{"compound": "monoclinic K2S7Sb4", "space_group": "C2/c, no. 15", "method": "DFT-HSE06", "theoretical energy gap [eV]": 2.27}
{"compound": "orthorhombic As2Ba2Mg", "space_group": "Ibam, no. 72", "method": "DFT-HSE06", "theoretical energy gap [eV]": 1.27}